First-principles data

## gas-phase reaction W(NH2)5 → W(NH2)4 + NH2
PBE0-D3(BJ) results
remark: not checked against measurements; a ground state's spin is unsure
DH_298 (bond dissociation enthalpy): 333.2 kJ/mol
reaction entropy at a temperature of 298 K and a pressure of 1 bar: 151 J/(mol K)

## the gas-phase reaction TaCl4(OEt) → TaCl3(OEt) + Cl
ωB97M-V//PBE0-D3(BJ) results
DH_298 (bond dissociation enthalpy): 372.0 kJ/mol
ΔGr at 298 K and 1 bar: 330 kJ/mol
ΔGr at 500 K and 1 bar: 302 kJ/mol
ΔGr at 700 K and 1 bar: 273 kJ/mol